First-principles data

At the PBEsol on HSE06 geometries level, Cd on Mg's site in MgO in Fm-3m (charge +1, spin 1/2, about D2h symmetry, nucleus: Mg with 6 O at 2.05 to 2.12 Å, 2.12 Å from the atom with the most spin, mean of 2 alike) shows a ²⁵Mg quadrupolar coupling constant C<sub>Q</sub> of 1.17 MHz and a ∫(ρ↑ − ρ↓) dV over the atom's Voronoi cell of 0.005 electrons.